- LaF3(0001), reaction La* + F* + iPrOH(g) → La(OiPr)* + HF(g) at a top La atom (originally bonded to 9 F), 1.33 nm² cell: ωB97M-V//r2SCAN+rVV10 (remark: not checked against measurements) ligand-uptake reaction energy 0.28 eV
- a-In–Ga–Zn–O with cation ratio In:Ga:Zn = 1:1:4, O atom (bonded to 1 In and 2 Ga; 3.72 Å from the defect) at interstitial H (charge +1; as a hydroxyl; nearest metals Zn at 2.5 Å, In at 2.6 Å, Ga at 2.7 Å, In at 2.8 Å and Zn at 2.9 Å): LAK on r2SCAN geometries (remark: such values missed their lab check; a learned potential made the glass) electric quadrupole coupling constant C_Q of the O-17 nucleus 4.17 MHz